Computed values

optB88-vdW//rev-vdW-DF2 predicts that SiH₃N(CH₃)₂ adspecies on the Si termination of C54 TiSi₂(111) (remark: the same calculation in rev-vdW-DF2 missed its lab check on binding energies; some starts fell apart, so it may be short-lived) has a harmonic Gibbs free energy of adsorption at 10 Pa and 200 °C of 0.42 eV, a harmonic Gibbs free energy of adsorption at 10 Pa and 300 °C of 0.70 eV and a harmonic Gibbs free energy of adsorption at 10 Pa and 400 °C of 0.98 eV.